According to rev-vdW-DF2, the reaction RuCp2(g) + 25/2 O2(g) → Ru(s) + 10 CO2(g) + 5 H2O(g) (remark: this method missed its lab check, putting depositions too far uphill) has a ΔE_elec of reaction of -52.77 eV, a reaction free energy at 200 °C with each gas at 1 bar of -53.22 eV, a reaction free energy at 300 °C with each gas at 1 bar of -53.39 eV and a reaction free energy at 400 °C with each gas at 1 bar of -53.58 eV.

According to r2SCAN+rVV10//rev-vdW-DF2, the reaction Mo(CH2CHCH2)4(g) + 6 O2(g) → Mo(s) + 12 CO(g) + 10 H2(g) (remark: this method missed its lab check, putting depositions too far uphill) has a ΔE_elec of reaction of -7.80 eV, a reaction free energy at 200 °C with each gas at 1 bar of -20.54 eV, a reaction free energy at 300 °C with each gas at 1 bar of -22.70 eV and a reaction free energy at 400 °C with each gas at 1 bar of -24.87 eV.

At the RPBE//rev-vdW-DF2 level, the reaction Rh(EtCp)(chd)(g) + 2 HCHO(g) → Rh(s) + C6H6(g) + 7/2 C2H2(g) + 2 CO(g) + 4 H2(g) (chd: 1,3-cyclohexadiene) (remark: this method missed its lab check, putting depositions too far uphill) shows a ΔE_elec of reaction of 8.12 eV, a reaction free energy at 200 °C with each gas at 1 bar of 1.80 eV, a reaction free energy at 300 °C with each gas at 1 bar of 0.72 eV and a reaction free energy at 400 °C with each gas at 1 bar of -0.38 eV.